crystal, system, functional, remark, result
(100)-oriented orthorhombic Hf0.5Zr0.5O2 on amorphous Al2O3, Al atom (bonded to 6 O at 1.88 to 2.13 Å; 4.5 Å into the amorphous Al2O3 from the interface) in a stack, PBEsol ΔSCF on HSE06 geometries, atoms' shifts narrowly missed their lab check; one small model of the interface; the alloy is an ordered stand-in; the frozen core made Al's shifts 12% off in test molecules, "ΔBE(Al 2p) vs. the amorphous Al2O3 interior mean 0.48 eV; Al 2p XPS shift (initial-state part, referenced to the average peak position inside the amorphous Al2O3 film) 0.55 eV; Al 2p binding-energy shift due to final-state effects (reference: average line inside the amorphous Al2O3 film) -0.07 eV"
self-trapped-hole peroxide state (q = +2) in a-In-Ga-Zn-O with In:Ga:Zn = 4:1:1, "charge +2, as a peroxide ion, with O bonded to In at 2.16 Å, and O bonded to Ga at 1.96 Å, In at 2.20 Å, In at 2.52 Å", r2SCAN meta-GGA, a learned potential made the glass, "O–O bond length 1.489 Å; ω_max of the defect (harmonic, host fixed) 853 cm^-1; Bader charge averaged over those O atoms -0.71 e"